Calculated properties

Task: estimate the PBEsol result for monoclinic ordered Sn₀.₅Si₀.₅O₂ (space group C2, monoclinic).
Answer: average distance from Sn to its 4 nearest neighbors 1.952 Å

Task: estimate the PBE result for monoclinic ordered Sn₀.₅Ge₀.₂₅Si₀.₂₅ (space group Cm, monoclinic).
Answer: average distance from Sn to its 4 nearest neighbors 2.659 Å

Task: estimate the PBE result for Zn4Ge2SnSiN8 (space group P1).
Answer: average distance from Sn to its 4 nearest neighbors 2.066 Å

Q: What does PBEsol give for monoclinic SnGeSi₈C₁₀ (space group Pm, monoclinic)?
A: The average distance from Sn to its 4 nearest neighbors is 2.076 Å and the average distance from Ge to its 4 nearest neighbors is 1.953 Å.

Q: What does PBEsol give for triclinic Si₆C₄SnGe (space group P1, triclinic)?
A: The average distance from Sn to its 4 nearest neighbors is 2.529 Å.

Task: estimate the PBEsol result for monoclinic Hf₃SnGe₂Si₂O₁₆ (space group C2, monoclinic).
Answer: average distance from Sn to its 4 nearest neighbors 2.084 Å and average distance from Hf to its 4 nearest neighbors 2.115 Å

Task: estimate the PBEsol result for orthorhombic SnGeSi₄O₁₂ (space group C222, orthorhombic).
Answer: average distance from Sn to its 4 nearest neighbors 1.921 Å

Task: estimate the PBE result for monoclinic Sn₂GeSi₃N₈ (space group Pm, monoclinic).
Answer: average distance from Sn to its 4 nearest neighbors 2.016 Å

Q: What does PBEsol give for Hf2SnGeSi2N8 (space group Pm)?
A: The average distance from Sn to its 4 nearest neighbors is 2.029 Å and the average distance from Hf to its 4 nearest neighbors is 2.020 Å.